According to DFT (r2SCAN), gallium(II) oxide (GaO) in Imm2 has a ρ_calc of 4.65 g cm⁻³, a formation energy with respect to competing phases of 37 meV atom⁻¹ and a cohesive energy of the solid of 4.57 eV per atom. At the DFT (r2SCAN) level, Cu2GeTe2Se in Cmc21 shows a ΔE_f of -0.1 eV per atom.